Computed values

[GFN1-xTB (tight binding)] SiC [P63mc], +1.6% biaxial strain in the (0001) plane: effective mass of electrons = 0.59 m₀; vs lab value: unstrained SiC (phase not stated): electron mass 0.6 m_e (mean value)
[revPBE] zinc silicon nitride [R3m, No. 160]: effective mass of electrons = 0.19 m₀
[LDA] Tl₂LiSbI₆ [Fm3̄m, No. 225]: effective mass of electrons = 0.35 m₀
[PBE+D3] SnSSe, two-dimensional (2D) nanosheet, +3% in-plane biaxial strain: effective mass of electrons = 0.36 m₀
[GGA-PBE] ordered Hf₀.₅Zr₀.₅O₂ [P2₁, No. 4], +1.6% biaxial strain in (100), no Poisson relaxation: effective mass of electrons = 1.47 m₀
[GGA-PBEsol] ordered W₀.₅Mo₀.₅STe, two-dimensional (2D) nanosheet, +3% in-plane biaxial strain: effective mass of electrons = 0.40 m₀
[GGA-PBE] LiBiSbCl [R3m, No. 160], 1 GPa: effective mass of electrons = 0.28 m₀
[r²SCAN] BaSrHfSnO₆ [Pmmm, No. 47], +1.6% [010] uniaxial strain: effective mass of electrons = 0.36 m₀
[GGA-PBEsol] titanium orthosilicate [P2/c, No. 13] (remark: doubtful): effective mass of electrons = 2.11 m₀
[PBE+D3] ordered Cd₀.₆₂₅Zn₀.₃₇₅S₀.₈₇₅Se₀.₁₂₅ [R3m, No. 160]: effective mass of electrons = 0.13 m₀
[GGA-PBE] La₂NiAlO₆ [C2/m, No. 12] (remark: doubtful: the gap is so narrow that the bands may be inverted): effective mass of electrons = 1.41 m₀
[PW91] MgPbZn₃S₅ [R3m, No. 160]: effective mass of electrons = 1.02 m₀
[GGA-PBEsol] Ti₂Si₃C₅ [P3m1, No. 156], +0.5% [0001] uniaxial strain (remark: doubtful): effective mass of electrons = 0.93 m₀
[GGA-PBE] silica [C2, No. 5]: effective mass of electrons = 0.54 m₀; vs lab value: SiO2 (amorphous): electron mass 0.5 m_e (film, tunnelling effective mass, thermally grown thin oxide, Fowler-Nordheim tunnelling)
[GGA-PBEsol] BaAl2HfO6 [P4/mmm]: effective mass of electrons = 0.53 m₀
[GGA-PBE] SiGe [Cm], -0.8% uniaxial strain along [010]: effective mass of electrons = 0.27 m₀